Calculations on the band of the bend of OH bonded to Hf and Si (one mode per cell) at the reacting site after the step O-HfCl3* + HCOOH → O-HfCl2(O2CH)* + HCl (earlier: HfCl4 binds at O-H and loses Cl as HCl) on hydroxylated α-cristobalite SiO2(101) (single silanols, 4.9 OH/nm²) (1.6 nm² cell) with PBEsol (remark: not checked against measurements; another conformer than in r2SCAN+rVV10; the product may have lower forms) yield an infrared intensity (per cell, field normal to the surface) of 100 km/mol.